First-principles data

## ordered In₀.₇₅Ga₀.₂₅As [Amm2, orthorhombic]
PET-OMat-S+D3(BJ) (machine-learned potential) results
energy of mixing from InAs and GaAs in the P42/mnm structure: 14.49 meV/atom

## rock-salt InAs [Fm-3m], Mn substituting for In, 1 in 16
HSE06 hybrid DFT results
density of states within about 0.4 eV of the Fermi level: 0.435 states/eV per atom
spin polarisation near the Fermi level: 10.11 %
largest spin moment on one atom: 4.366 μB